Crystal & Symmetry & Case & expt. & Method & Remark & Electron affinity [eV] \\
\hline
Cd2MgSeTe2 (11-20) & P3m1 & 9.1 Å thin film & - & PBE & - & 4.0 \\
Sb2SeTe2 & Cm & ultrathin sheet, 1 layer thick & - & r2SCAN+rVV10 & doubtful & 4.5 \\
rutile TiO2 (001) & - & 5.9 Å thin film & TiO2 (rutile, P42/mnm): electron affinity = 4 eV (single crystal, derived from Au barrier height, assuming effective mass 9 m0, Au Schottky barrier) & PW91 & - & 4.1 \\
Sn2GeSeTe2 & P3m1 & (11-20) surface, 4.3 Å film & - & revPBE & - & 3.7 \\